Calculations on gaseous SiH3(NiPr2) (name: (diisopropylamino)silane (DIPAS)) with ωB97M-V//ωB97X-D3(BJ) yield a positive-ion energy change on relaxing from the neutral's geometry of -0.38 eV. With ωB97M-V//ωB97X-D3(BJ), we obtain for gaseous TeCl(OiPr) (name: chloro(isopropoxo)tellurium) (remark: the ion is at best metastable) a positive-ion energy change on relaxing from the neutral's geometry of -0.26 eV. With ωB97M-V//ωB97X-D3(BJ), we obtain for gaseous C2H (name: ethynyl radical) a positive-ion energy change on relaxing from the neutral's geometry of -0.11 eV and a change in anion energy upon geometry optimization from the neutral structure of -0.06 eV. With ωB97M-V//ωB97X-D3(BJ), we obtain for gaseous SiH2F2 (name: difluorosilane) a positive-ion energy change on relaxing from the neutral's geometry of -0.62 eV. Calculations on gaseous GaBr3(NHMe2) (name: tribromo(dimethylamine)gallium) with ωB97M-V//ωB97X-D3(BJ) yield a positive-ion energy change on relaxing from the neutral's geometry of -0.79 eV. Calculations on gaseous InCl2(SMe) (name: dichloro(methanethiolato)indium) with ωB97M-V//ωB97X-D3(BJ) yield a positive-ion energy change on relaxing from the neutral's geometry of -0.46 eV and a change in anion energy upon geometry optimization from the neutral structure of -1.34 eV. With ωB97M-V//ωB97X-D3(BJ), we obtain for gaseous RhOI (name: iodooxorhodium) (remark: a ground state's spin is unsure; spin-contaminated) a positive-ion energy change on relaxing from the neutral's geometry of -0.07 eV. Calculations on gaseous HCO (name: formyl radical) with ωB97M-V//ωB97X-D3(BJ) yield a positive-ion energy change on relaxing from the neutral's geometry of -1.35 eV.